Computed values

melt-quenched amorphous InGaZnO4 (quench rate 270 K/ps), O atom (bonded to 2 In and 2 Zn; 3.78 Å from the defect) at interstitial H (charge -1; as H on metal; nearest metals In at 1.8 Å, Zn at 2.0 Å, Zn at 2.5 Å, Ga at 3.2 Å and Zn at 3.2 Å) by HSE06 on r²SCAN geometries (remark: such values missed their lab check; a learned potential made the glass; usually not the lowest form at this charge; includes a lasting rearrangement of the glass) → quadrupole coupling C_Q of ¹⁷O 4.73 MHz